{"compound": "reaction MoO2I2(g) + Si2H6(g) → Mo(s) + 2 SiO(g) + 3 H2(g) + 2 I(g)", "method": "rev-vdW-DF2", "remark": "this method missed its lab check, putting depositions too far uphill", "reaction energy without zero-point or thermal corrections [eV]": 5.33, "Gibbs reaction energy at 200 °C, all gases at 1 bar each [eV]": 2.42, "Gibbs reaction energy at 300 °C, all gases at 1 bar each [eV]": 1.85, "Gibbs reaction energy at 400 °C, all gases at 1 bar each [eV]": 1.28}
{"compound": "reaction 2 Ru(C6H6)(chd)(g) + 3 SiH2I2(g) → Ru2Si3(s) + 4 C6H6(g) + 5 H2(g) + 3 I2(g)", "system": "chd: 1,3-cyclohexadiene", "method": "rev-vdW-DF2", "remark": "this method missed its lab check, putting depositions too far uphill", "reaction energy without zero-point or thermal corrections [eV]": -1.62, "Gibbs reaction energy at 200 °C, all gases at 1 bar each [eV]": -6.14, "Gibbs reaction energy at 300 °C, all gases at 1 bar each [eV]": -6.96, "Gibbs reaction energy at 400 °C, all gases at 1 bar each [eV]": -7.77}
{"compound": "overall reaction TiI4(g) + 6 SiH2I2(g) = TiSi2(s) + 4 SiI4(g) + 6 H2(g)", "method": "rev-vdW-DF2", "remark": "this method missed its lab check, putting depositions too far uphill", "reaction energy without zero-point or thermal corrections [eV]": -0.24, "Gibbs reaction energy at 200 °C, all gases at 1 bar each [eV]": -1.24, "Gibbs reaction energy at 300 °C, all gases at 1 bar each [eV]": -1.41, "Gibbs reaction energy at 400 °C, all gases at 1 bar each [eV]": -1.59}
{"compound": "reaction Ru(CH2CHCHCH2)(PhEt)(g) + 11/2 O2(g) → Ru(s) + PhEt(g) + 4 CO2(g) + 3 H2O(g)", "system": "PhEt: ethylbenzene", "method": "RPBE//rev-vdW-DF2", "remark": "this method missed its lab check, putting depositions too far uphill", "reaction energy without zero-point or thermal corrections [eV]": -24.03, "Gibbs reaction energy at 200 °C, all gases at 1 bar each [eV]": -24.89, "Gibbs reaction energy at 300 °C, all gases at 1 bar each [eV]": -25.10, "Gibbs reaction energy at 400 °C, all gases at 1 bar each [eV]": -25.32}
{"compound": "the reaction Ni(dmap)2(g) + SiH4(g) → NiSi(s) + 2 CH3N(CH3)CH2C(CH3)O(g) + 3 H2(g)", "system": "dmap: 1-dimethylamino-2-propoxide", "method": "rev-vdW-DF2", "remark": "this method missed its lab check, putting depositions too far uphill", "reaction energy without zero-point or thermal corrections [eV]": -0.18, "Gibbs reaction energy at 200 °C, all gases at 1 bar each [eV]": -2.94, "Gibbs reaction energy at 300 °C, all gases at 1 bar each [eV]": -3.43, "Gibbs reaction energy at 400 °C, all gases at 1 bar each [eV]": -3.93}
{"compound": "the reaction Co(EtCp)2(g) + 2 SiH2I2(g) → CoSi2(s) + 2 cyclo[C(CHCH3)CHCHCHCH](g) + H2(g) + 4 HI(g)", "method": "r²SCAN+rVV10//rev-vdW-DF2", "remark": "this method missed its lab check, putting depositions too far uphill", "reaction energy without zero-point or thermal corrections [eV]": 3.56, "Gibbs reaction energy at 200 °C, all gases at 1 bar each [eV]": 0.58, "Gibbs reaction energy at 300 °C, all gases at 1 bar each [eV]": 0.06, "Gibbs reaction energy at 400 °C, all gases at 1 bar each [eV]": -0.47}
{"compound": "the reaction 6 Al(C2H5)3(g) + 1/2 [ScCl3]2(g) → Al3Sc(s) + 3 Al(C2H5)2Cl(g) + 12 C2H4(g) + 6 H2(g)", "method": "rev-vdW-DF2", "remark": "this method missed its lab check, putting depositions too far uphill", "reaction energy without zero-point or thermal corrections [eV]": 10.41, "Gibbs reaction energy at 200 °C, all gases at 1 bar each [eV]": -0.09, "Gibbs reaction energy at 300 °C, all gases at 1 bar each [eV]": -1.93, "Gibbs reaction energy at 400 °C, all gases at 1 bar each [eV]": -3.76}
{"compound": "the reaction 11/4 IrSi(s) + Ir(CH2CHCH2)(CO)3(g) → 5/4 Ir3Si(s) + 3/2 SiO2(s) + 19/4 C(s) + 5/4 CH4(g)", "method": "optB88-vdW//rev-vdW-DF2", "remark": "this method missed its lab check, putting depositions too far uphill", "reaction energy without zero-point or thermal corrections [eV]": -9.25, "Gibbs reaction energy at 200 °C, all gases at 1 bar each [eV]": -8.44, "Gibbs reaction energy at 300 °C, all gases at 1 bar each [eV]": -8.28, "Gibbs reaction energy at 400 °C, all gases at 1 bar each [eV]": -8.11}
{"compound": "reaction Ir(CH2CHCHCH2)Cp(g) + 18 H2O(g) → Ir(s) + 9 CO2(g) + 47/2 H2(g)", "method": "rev-vdW-DF2", "remark": "this method missed its lab check, putting depositions too far uphill", "reaction energy without zero-point or thermal corrections [eV]": 6.44, "Gibbs reaction energy at 200 °C, all gases at 1 bar each [eV]": -4.38, "Gibbs reaction energy at 300 °C, all gases at 1 bar each [eV]": -5.79, "Gibbs reaction energy at 400 °C, all gases at 1 bar each [eV]": -7.26}
{"compound": "the reaction Rh(acac)(CO)2(g) + 6 H2O(g) → Rh(s) + 3 CO2(g) + 4 CO(g) + 19/2 H2(g)", "system": "acac: acetylacetonate", "method": "r²SCAN+rVV10//rev-vdW-DF2", "remark": "this method missed its lab check, putting depositions too far uphill", "reaction energy without zero-point or thermal corrections [eV]": 8.28, "Gibbs reaction energy at 200 °C, all gases at 1 bar each [eV]": 0.72, "Gibbs reaction energy at 300 °C, all gases at 1 bar each [eV]": -0.44, "Gibbs reaction energy at 400 °C, all gases at 1 bar each [eV]": -1.62}
{"compound": "reaction 2 Al3Ta(s) + Ta(CH3O)5(g) → 5/3 Al2O3(s) + 2/3 Al4C3(s) + 3 TaC(s) + 15/2 H2(g)", "method": "optB88-vdW//rev-vdW-DF2", "remark": "this method missed its lab check, putting depositions too far uphill", "reaction energy without zero-point or thermal corrections [eV]": -15.02, "Gibbs reaction energy at 200 °C, all gases at 1 bar each [eV]": -19.25, "Gibbs reaction energy at 300 °C, all gases at 1 bar each [eV]": -19.78, "Gibbs reaction energy at 400 °C, all gases at 1 bar each [eV]": -20.33}
{"compound": "reaction Ru(EtCp)2(g) + Al(C2H5)3(g) → RuAl(s) + 2 cyclo[C(CHCH3)CHCHCHCH](g) + 3/2 C2H4(g) + 3/2 C2H6(g) + H2(g)", "method": "rev-vdW-DF2", "remark": "this method missed its lab check, putting depositions too far uphill", "reaction energy without zero-point or thermal corrections [eV]": 1.37, "Gibbs reaction energy at 200 °C, all gases at 1 bar each [eV]": -1.76, "Gibbs reaction energy at 300 °C, all gases at 1 bar each [eV]": -2.34, "Gibbs reaction energy at 400 °C, all gases at 1 bar each [eV]": -2.91}
{"compound": "reaction NiCp(NO)(g) + 2 SiH4(g) → NiSi2(s) + CpH(g) + H2(g) + NH3(g) + H2O(g)", "method": "optB88-vdW//rev-vdW-DF2", "remark": "this method missed its lab check, putting depositions too far uphill", "reaction energy without zero-point or thermal corrections [eV]": -4.27, "Gibbs reaction energy at 200 °C, all gases at 1 bar each [eV]": -4.43, "Gibbs reaction energy at 300 °C, all gases at 1 bar each [eV]": -4.54, "Gibbs reaction energy at 400 °C, all gases at 1 bar each [eV]": -4.66}
{"compound": "reaction CoH(PF3)4(g) + SiH3N(CH3)2(g) → CoSi(s) + 4 PF3(g) + CH3NCH2(g) + 5/2 H2(g)", "method": "r²SCAN+rVV10//rev-vdW-DF2", "remark": "this method missed its lab check, putting depositions too far uphill", "reaction energy without zero-point or thermal corrections [eV]": 3.28, "Gibbs reaction energy at 200 °C, all gases at 1 bar each [eV]": -0.98, "Gibbs reaction energy at 300 °C, all gases at 1 bar each [eV]": -1.76, "Gibbs reaction energy at 400 °C, all gases at 1 bar each [eV]": -2.53}
{"compound": "reaction 103/5 Mo(s) + Mo(PF3)6(g) → 6 Mo3P(s) + 18/5 MoF5(s)", "method": "RPBE//rev-vdW-DF2", "remark": "this method missed its lab check, putting depositions too far uphill", "reaction energy without zero-point or thermal corrections [eV]": -2.52, "Gibbs reaction energy at 200 °C, all gases at 1 bar each [eV]": -1.84, "Gibbs reaction energy at 300 °C, all gases at 1 bar each [eV]": -1.67, "Gibbs reaction energy at 400 °C, all gases at 1 bar each [eV]": -1.52}
{"compound": "reaction Ti(N(CH3)2)4(g) + 3 Al(C2H5)3(g) → Al3Ti(s) + 4 CH3NCH2(g) + 9 C2H4(g) + 13/2 H2(g)", "method": "RPBE//rev-vdW-DF2", "remark": "this method missed its lab check, putting depositions too far uphill", "reaction energy without zero-point or thermal corrections [eV]": 10.93, "Gibbs reaction energy at 200 °C, all gases at 1 bar each [eV]": -0.68, "Gibbs reaction energy at 300 °C, all gases at 1 bar each [eV]": -2.70, "Gibbs reaction energy at 400 °C, all gases at 1 bar each [eV]": -4.71}
{"compound": "reaction WOF4(g) + 5/3 Si3H8(g) → WSi2(s) + 2 SiF2(g) + SiO(g) + 20/3 H2(g)", "method": "r²SCAN+rVV10//rev-vdW-DF2", "remark": "this method missed its lab check, putting depositions too far uphill", "reaction energy without zero-point or thermal corrections [eV]": 0.46, "Gibbs reaction energy at 200 °C, all gases at 1 bar each [eV]": -3.74, "Gibbs reaction energy at 300 °C, all gases at 1 bar each [eV]": -4.53, "Gibbs reaction energy at 400 °C, all gases at 1 bar each [eV]": -5.32}
{"compound": "deposition of RuSi(s) from RuF5(g) and 9/2 SiHCl3(g), releasing 9/4 SiCl4(g), 5/4 SiF4(g) and 9/2 HCl(g)", "method": "RPBE//rev-vdW-DF2", "remark": "this method missed its lab check, putting depositions too far uphill", "reaction energy without zero-point or thermal corrections [eV]": -7.71, "Gibbs reaction energy at 200 °C, all gases at 1 bar each [eV]": -8.83, "Gibbs reaction energy at 300 °C, all gases at 1 bar each [eV]": -9.06, "Gibbs reaction energy at 400 °C, all gases at 1 bar each [eV]": -9.28}
{"compound": "reaction RhF6(g) + 4 [Al(CH3)2Cl]2(g) + 9/2 H2(g) → RhAl(s) + 4 Al(CH3)Cl2(g) + 3 Al(CH3)F2(g) + 9 CH4(g)", "method": "rev-vdW-DF2", "remark": "this method missed its lab check, putting depositions too far uphill", "reaction energy without zero-point or thermal corrections [eV]": -17.75, "Gibbs reaction energy at 200 °C, all gases at 1 bar each [eV]": -21.80, "Gibbs reaction energy at 300 °C, all gases at 1 bar each [eV]": -22.72, "Gibbs reaction energy at 400 °C, all gases at 1 bar each [eV]": -23.60}
{"compound": "reaction 3 Ir(CH2CHCH2)(CO)3(g) + 10 SiH3Cl(g) → Ir3Si5(s) + 3 CH3CHCH2(g) + 5 SiCl2(g) + 9 CO(g) + 27/2 H2(g)", "method": "rev-vdW-DF2", "remark": "this method missed its lab check, putting depositions too far uphill", "reaction energy without zero-point or thermal corrections [eV]": 4.91, "Gibbs reaction energy at 200 °C, all gases at 1 bar each [eV]": -6.66, "Gibbs reaction energy at 300 °C, all gases at 1 bar each [eV]": -8.86, "Gibbs reaction energy at 400 °C, all gases at 1 bar each [eV]": -11.06}
{"compound": "reaction SiHCl3(g) → 1/4 Si(s) + 3/4 SiCl4(g) + 1/2 H2(g)", "method": "optB88-vdW//rev-vdW-DF2", "remark": "not checked against measurements", "reaction energy without zero-point or thermal corrections [eV]": 0.00, "Gibbs reaction energy at 200 °C, all gases at 1 bar each [eV]": -0.06, "Gibbs reaction energy at 300 °C, all gases at 1 bar each [eV]": -0.07, "Gibbs reaction energy at 400 °C, all gases at 1 bar each [eV]": -0.09}
{"compound": "reaction IrCp(CO)2(g) + AlI3(g) + 1/2 H2(g) → IrAl(s) + CpH(g) + 2 CO(g) + 3/2 I2(g)", "method": "optB88-vdW//rev-vdW-DF2", "remark": "this method missed its lab check, putting depositions too far uphill", "reaction energy without zero-point or thermal corrections [eV]": 2.10, "Gibbs reaction energy at 200 °C, all gases at 1 bar each [eV]": 0.80, "Gibbs reaction energy at 300 °C, all gases at 1 bar each [eV]": 0.54, "Gibbs reaction energy at 400 °C, all gases at 1 bar each [eV]": 0.28}
{"compound": "reaction TaCp(CO)4(g) + 5/3 [AlH(CH3)2]3(g) → Al3Ta(s) + 2 Al(CH3)3(g) + CpH(g) + 4 CO(g) + 4 CH4(g)", "method": "RPBE//rev-vdW-DF2", "remark": "this method missed its lab check, putting depositions too far uphill", "reaction energy without zero-point or thermal corrections [eV]": 0.81, "Gibbs reaction energy at 200 °C, all gases at 1 bar each [eV]": -4.43, "Gibbs reaction energy at 300 °C, all gases at 1 bar each [eV]": -5.51, "Gibbs reaction energy at 400 °C, all gases at 1 bar each [eV]": -6.55}
{"compound": "the reaction 1/2 CoSi(s) + Si2Cl6(g) → 1/2 CoSi2(s) + 3/2 SiCl4(g)", "method": "rev-vdW-DF2", "remark": "not checked against measurements", "reaction energy without zero-point or thermal corrections [eV]": -0.19, "Gibbs reaction energy at 200 °C, all gases at 1 bar each [eV]": -0.46, "Gibbs reaction energy at 300 °C, all gases at 1 bar each [eV]": -0.50, "Gibbs reaction energy at 400 °C, all gases at 1 bar each [eV]": -0.55}